ScBr$_{2}$F in Immm, #71, temperature: 300 | r2SCAN+rVV10 | lattice thermal conductivity in r2SCAN with dispersion forces at 300 K in the best direction 9.4 W/(m K) | mean lattice thermal conductivity with one isotope of each element at 300 K by the Boltzmann equation in r2SCAN 6.20 W/(m K) | share of the heat-carrying phonons' scattering that is by four-phonon collisions at 300 K by the Boltzmann equation in r2SCAN 19.0 % | free path beyond which half of the heat is carried at 300 K by the Boltzmann equation in r2SCAN 14.3 nm | lattice thermal conductivity along a at 300 K by the Boltzmann equation in r2SCAN 8.29 W/(m K) | lattice thermal conductivity along b at 300 K by the Boltzmann equation in r2SCAN 9.37 W/(m K)
InGaSiSe$_{2}$ in P3m1, #156, temperature: 300 | r2SCAN+rVV10 | lattice thermal conductivity in r2SCAN with dispersion forces at 300 K in the best direction 16.2 W/(m K) | mean lattice thermal conductivity with one isotope of each element at 300 K by the Boltzmann equation in r2SCAN 11.58 W/(m K) | share of the heat-carrying phonons' scattering that is by four-phonon collisions at 300 K by the Boltzmann equation in r2SCAN 11.5 % | free path beyond which half of the heat is carried at 300 K by the Boltzmann equation in r2SCAN 71.3 nm | lattice thermal conductivity along a at 300 K by the Boltzmann equation in r2SCAN 16.17 W/(m K) | lattice thermal conductivity along b at 300 K by the Boltzmann equation in r2SCAN 16.17 W/(m K)